Calculated properties

otherwise hydrogen-covered silicon (001)-(2×1) surface, reaction SiH2I2(g) → SiH2I* + I* (dissociative adsorption) at neighbouring atoms of two dimers in one row (bare Si and bare Si), surface supercell of 2.36 nm²; HSE06-D3(BJ)//r2SCAN+rVV10 (remark: r2SCAN+rVV10 missed its lab check on barriers; a barrierless path may exist); activation barrier (from the adsorbed state) -0.02 eV; transition-state energy (relative to the separated reactants) -0.85 eV; reverse barrier 2.35 eV; overall barrier (largest rise from any state to a later one) 0.00 eV
otherwise Cl-covered Ge(001)-2×1, reaction Ga(CH3)3(g) → Ga(CH3)2* + CH3* (dissociative adsorption) at the two atoms of one dimer (bare Ge and bare Ge), 2.56 nm² cell; r2SCAN+rVV10 (remark: this method missed its lab check on barriers; no saddle was found); activation barrier (from the start of the path) 0.00 eV
β-Si₃N₄(0001) at surface densities of 6.0 F nm⁻² and 6.0 NH nm⁻², etch step (*N)2(*NH)SiF + FNO(g) → (*N)2SiF2 + *NH(NO) (FNO breaking the Si-N back bond (to *NH)), in-plane cell area of 1.50 nm²; r2SCAN+rVV10 (remark: this method missed its lab check on barriers; a lower path may exist); activation barrier (from the adsorbed state) 1.20 eV; transition-state energy (relative to the separated reactants) 0.80 eV; reverse barrier (from an intermediate) 0.20 eV; overall barrier (largest rise from any state to a later one) 1.20 eV
a-SiO₂ surface, OH coverage 4.1 nm⁻², etch step (*O)2Si(OH)2 + HF(g) + NH3(g) → (*O)2SiF(OH) + H2O(g) + NH3(g) (HF replacing OH, with NH3 as the proton's relay), Si site with initial Si–O bond lengths of 1.60, 1.63, 1.64 and 1.64 Å, cell area 1.45 nm²; rev-vdW-DF2//r2SCAN+rVV10 (remark: r2SCAN+rVV10 missed its lab check on barriers; one patch of a glass that a learned potential made; one site of one small amorphous model; the surface is metastable, as it has a lower form); activation barrier (from the adsorbed state) 0.92 eV; transition-state energy (relative to the separated reactants) -0.89 eV; reverse barrier (from the adsorbed products) 0.11 eV; overall barrier (largest rise from any state to a later one, desorption included) 1.62 eV